DFT results

r2SCAN+rVV10 gives the band of the antisymmetric N-H stretch of weakly hydrogen-bonded NH2 bonded to Hf and Si (the higher in wavenumber of 2 such; one mode per cell) at the reacting site after the step N-H* + N-Hf(NH2)3* → (N)2Hf(NH2)2* + NH3 (earlier: HfCl4 binds at N-H and loses Cl as HCl, then NH3 replaces the grafted group's Cl with NH2, releasing HCl (three times)) on β-Si3N4(0001) with 6.0 NH2 and 6.0 NH per nm² (1.5 nm² cell) (remark: the product may have lower forms) a mean length of the bonds involved in the stretch of 1.013 Å and an axial component of the bond's Cartesian interatomic force constant of 41.1 eV/Å².
harmonic transition-state theory on r2SCAN+rVV10//rev-vdW-DF2 gives the reaction N2H4* → 2 NH2* on Ru(10-15) precovered with 1.2 chd per nm² (1.69 nm² cell, chd: 1,3-cyclohexadiene) (remark: the same calculation in rev-vdW-DF2 missed its lab check on clean surfaces' barriers) a log10 of the rate constant of the forward reaction in s⁻¹ at 200 °C of 10.6, a log10 of the rate constant of the forward reaction in s⁻¹ at 300 °C of 11.1, a log10 of the rate constant of the forward reaction in s⁻¹ at 400 °C of 11.5 and a base-10 logarithm of the per-site reverse rate constant in s⁻¹ at 300 °C and unit coverages of -13.0.
HISS predicts that Cr substituting for Al in rhombohedral LaAlO3 (net spin moment: 2 μB for charge +1, 3 μB for charge 0) has a configuration coordinate displacement ΔQ for the +1/0 transition of 1.61 amu^½ Å and a maximum atomic displacement between charge states +1 and 0 of 0.09 Å.
harmonic transition-state theory on optB88-vdW//rev-vdW-DF2 predicts that the reaction Al(CH3CH(CH2)CH3)3* → Al(CH3CH(CH2)CH3)2* + CH3CH(CH2)CH3* on Al/Sc-terminated Al3Sc(111) precovered with 15.3 Al per nm² (A = 2.03 nm²) (remark: the same calculation in rev-vdW-DF2 missed its lab check on clean surfaces' barriers; the surface itself rearranges; the layer rearranges into a higher form than its reference, and a lower one may exist; no saddle, as the path falls straight to the products; may be too fast, as any rise to the separated fragments isn't counted) has a log10 of the reaction probability per incident gas molecule at 300 °C of 0.0.
rev-vdW-DF2 predicts that a bilayer of SnSSe (S-Sn-Se from the bottom) in AbC BcA stacking (anion positions in capital letters, lowest atomic plane first) (remark: not checked against measurements) has a calculated energy band gap of 0.46 eV.
TASK on r2SCAN geometries gives Ge-doped BAs (F-43m, 6.25% of B sites substituted, 2.3×10²¹ cm⁻³) (without spin-orbit coupling, periodic arrangement of neutral dopant atoms, undoped bulk r2SCAN cell dimensions) (remark: the same calculation in HSE06 missed its lab check) a calculated doped-minus-undoped band gap difference using the host-like band edges of -0.176 eV.
PBE0-D3(BJ) on r2SCAN+rVV10 geometries gives one triplet O2 molecule in Na2Si2O5 (amorphous) (at one cell's bottleneck, in a ring of 3 Na, 3 Si and 6 O atoms, centred 1.8 Å from the nearest atom of the undisturbed glass, closest contact O to Na 2.35 Å) (remark: not checked against measurements; a learned potential made the glass; bonds of the glass change; the search can miss sites where the gas takes an electron or reacts; one of the path's saddles is unconfirmed, so the barrier may be too low) an activation energy for permeation, from the gas phase to the top of the easiest path through the glass of 0.99 eV and an Ea for diffusion (highest transition state on the easiest route through the glass vs. the most stable site) of 0.87 eV.
r2SCAN-D4//ωB97X-D3(BJ) gives the gas-phase protolysis NiCp2 + PH3 → Ni(PH2)Cp + CpH (remark: the same calculation in ωB97M-V missed its lab check on transition metals' reaction enthalpies) an enthalpy of reaction at 298 K of 117.7 kJ/mol.
DD-RSH-CAM gives Nb substituting for Al in monoclinic ordered In0.125Al0.875N (Cm, #8) (ordered alloy, Wyckoff position 4b, coordinated by 4 N at an average distance of 1.90 Å) (remark: less sure for a partly filled d or f shell; a charge may not be stable) an ε(-/0) − Ev of 5.16 eV and an Ec − ε(-/0) of 0.06 eV.
LAK on r2SCAN geometries predicts that an In atom (bonded to 5 O; to 6 O without the defect; 2.45 Å from the defect) at an O vacancy holding one H (charge -1; as H on metal; the missing O was bonded to 1 In, 1 Ga and 2 Zn; nearest metals Zn at 1.8 Å, Zn at 1.9 Å, Ga at 2.1 Å, In at 2.4 Å and In at 3.4 Å) in non-crystalline In–Ga–Zn oxide with [In]:[Ga]:[Zn] = 2:3:1 (remark: such values missed their lab check, which had only other elements; a learned potential made the glass; metals trap two of the electrons, and in HSE06 such forms are almost never as stable as charge +1) has a quadrupole coupling constant C_Q of ¹¹⁵In of -346 MHz.
DD-RSH-CAM predicts that interstitial F in cubic La2O3 (Ia-3) (remark: a lower state may be missing; this method missed its lab check) has a lower limit of the stable charge states of -1 e.
r2SCAN+rVV10 gives a freestanding (011)-oriented ZrO2 thin film 10 cation layers thick, cut from the ferroelectric orthorhombic Pca2_1 phase (polar axis ∥ c, adsorbate-free) (remark: not checked against measurements; includes the effect of the field from its faces' net charge; it may have no barrier to the lower form; only metastable) an excess stress per surface in the direction of the 5.27 Å cell edge (positive values tensile) of -2.05 N/m, a surface excess stress per side of the slab, at right angles to the 5.27 Å cell axis (negative if compressive) of 2.47 N/m and an excess shear stress per face along the 5.27 Å cell edge (absolute value) of 1.51 N/m.
r2SCAN+rVV10 gives polar orthorhombic HfO2 (space group Pca2_1) with 12.5% of the cations replaced by Sc and 6.25% by W (unstressed, disorder represented by a single Hf26Sc4W2O64 quasirandom cell) (remark: not checked against measurements) a calculated energy band gap (counting any defect levels) of 2.65 eV.
HISS gives P substituting for O in O1 Zn1 (net spin moment: 0 μB for charge +1, 1 μB for charge 0) (remark: one charge is never the lowest (negative U); a lower electronic state was found; such values missed their lab check) an E(q = +1, Req of q = 0) − E(q = +1, Req of q = +1) of 1.40 eV.
r2SCAN ΔSCF on r2SCAN+rVV10 geometries predicts that an O atom (in C10H24N3O3W; bonded to O and C) of the adsorbed product of the step O-W(NtBu)2(NMe2)* + O3 → O-W(NtBu)2(NMeCH2-OOOH)* (earlier: W(NtBu)2(NMe2)2 binds at O-H and loses NMe2 as HNMe2) on low-cristobalite SiO2 (101) facet terminated by single silanols at 4.9/nm² (surface coverage 0.61 nm⁻²) (remark: its lab check passed, but had no case like this; the product may have lower forms) has an initial-state contribution to the O 1s core-level shift relative to the substrate peak of 2.02 eV.
r2SCAN+rVV10 on rev-vdW-DF2 geometries predicts that an ordered monolayer of the carboxylic acid C8H8O2 (R-COOH → RCOO* + ½ H2, R = benzyl) on bare Pt(111) (4.28 molecules per nm², 2 per cell) (remark: this kind of calculation missed its lab check; such changes were mostly too negative) has an overlayer-induced change in work function ΔW of -1.73 eV.